First-principles data

When TiGe₂O₆ (C2, no. 5) is calculated with PBEsol, the V/N is 15.2 Å3/atom. When Ti3Sn (Pm-3m) is calculated with PBE, the V/N is 18.1 Å3/atom. We ran PBEsol on RbW2O6 (Fm-3m) (-3% biaxial strain in the (001) plane) and found that its V/N is 12.3 Å3/atom. When Co4HfZrSi4 (C2/m) (-1% uniaxial strain along [100]) is calculated with SevenNet-0 (machine-learned potential), the V/N is 13.5 Å3/atom. We ran rev-vdW-DF2 on GaB₇N₄As₄ (Pmm2, no. 25) and found that its V/N is 13.6 Å3/atom. We ran r2SCAN on Cd₄BeSe₂Te₃ (Cm, no. 8) (+2% axial strain in the [001] direction) and found that its V/N is 29.9 Å3/atom. We ran PBE on SrHg₂Si₂ (strontium mercury silicide) (Imm2, no. 44) (-1.2% equibiaxial strain in (001)) and found that its V/N is 23.5 Å3/atom. When ordered Cd₀.₅Zn₀.₅S₀.₅Se₀.₅ (P3m1, no. 156) is calculated with PET-OMAD-S (machine-learned potential), the V/N is 23.5 Å3/atom.